According to r²SCAN+rVV10, the etch step (*O)SiF3 + HF(g) + NH3(g) → *OH + NH3(g) + SiF4(g) (HF breaking the last Si-O back bond, with NH3 as the proton's relay; once the site has reacted with 2 HF) on amorphous SiO2 with 1.4 free OH per nm² (at the Si that starts bonded to F at 1.56, F at 1.57, F at 1.58 and O at 1.59 Å, whose 1.59 Å bond breaks, 1.45 nm² cell) (remark: one patch of a glass that a learned potential made; one site of one small amorphous model; the saddle covers only a later part of the step; the surface is metastable, as it has a lower form) has a calculated band gap of the thin slab at the transition state, including surface states of 5.61 eV.
At the HSE06-D3(BJ)//r²SCAN+rVV10 level, the reaction N-H* + SiHMe3 → N-SiMe3* + H2 (first ligand exchange) on (0001) surface of β-Si$_3$N$_4$ covered with NH$_2$ (6.0 nm⁻²) and NH (6.0 nm⁻²) (simulation box cross-sectional area: 1.50 nm2) shows a calculated E$_{gap}$ (thin slab, incl. surface states, before reaction) of 4.14 eV, an E$_{HOMO}$ − E$_{vac}$ of the slab before the reaction step of -4.87 eV, an E$_{LUMO}$ of the slab vs. vacuum (before the step) of -0.73 eV, a calculated thin-slab band gap including surface states at the transition state of 4.17 eV, a calculated E$_{LUMO}$ − E$_{HOMO}$ of the thin slab after the step (surface states counted, any volatile product removed) of 4.24 eV and a highest occupied level of the slab relative to the vacuum level after the reaction and removal of any gaseous product of -5.05 eV.
At the r²SCAN+rVV10 level, the etch step (*Si)2SiBr2 + H2O(g) → (*Si)SiBr2(OH) + *SiH (H2O breaking the Si-Si back bond; once the site has reacted with 1 Br2) on dimerized Si(100)-(2×1) with one terminal Si-Br bond per dimer atom (simulation box with 1.18 nm² in-plane area) (remark: includes the strain of a crowded layer; its k-points omit Γ, so the gap may be too wide; one ligand starts as a bridge to another atom) shows a calculated electronic gap of the starting thin slab model, counting surface states of 1.41 eV.
According to HSE06-D3(BJ)//r²SCAN+rVV10, the etch step (*Ge)2(*SiF)GeF → (*Ge)2GeF2 + *Si (F moving from its neighbour; once the site has reacted with 1 F2) on adsorbate-free Si$_{0.5}$Ge$_{0.5}$(100)-p(2×2) (buckled dimers) (simulation box with 1.22 nm² in-plane area) (remark: its k-points omit Γ, so the gap may be too wide; one random arrangement of the alloy) has a calculated electronic gap of the starting thin slab model, counting surface states of 1.04 eV, an E$_{HOMO}$ − E$_{vac}$ of the slab before reaction of -5.90 eV, an energy of the lowest unoccupied state of the initial slab, referenced to vacuum of -4.86 eV, a calculated band gap of the thin slab at the transition state, including surface states of 0.96 eV and a calculated electronic gap of the thin slab model with surface-bound products, counting surface states of 0.84 eV.